DFT-r2SCAN predicts that BaRh4P2 (space group P42/mnm, no. 136) has a volume-specific absorption cross-section σ_abs/V of a small sphere in H₂O (400–700 nm) of 17 μm²/μm³ and a volume-specific absorption cross-section σ_abs/V of a small sphere in H₂O (700–1350 nm) of 3.7 μm²/μm³.

r2SCAN shifted to the HSE06 gap predicts that AgPtIO6 (space group P-31c, no. 163) has a refractive index perpendicular to the c axis at 589 nm of 2.73 and a refractive index along the c axis at 589 nm of 2.54.

DFT-r2SCAN gives LaPdAgAu (space group R3m, no. 160) a volume-specific absorption cross-section σ_abs/V of a small sphere in H₂O (400–700 nm) of 21 μm²/μm³ and a volume-specific absorption cross-section σ_abs/V of a small sphere in H₂O (700–1350 nm) of 5.6 μm²/μm³.

DFT-r2SCAN gives BaAg2SnGe (space group P4/nmm, no. 129) an average partial charge on barium by Bader partitioning of 1.29 e, an average partial charge on silver by Bader partitioning of -0.40 e, an average partial charge on tin by Bader partitioning of -0.09 e and an average partial charge on germanium by Bader partitioning of -0.40 e.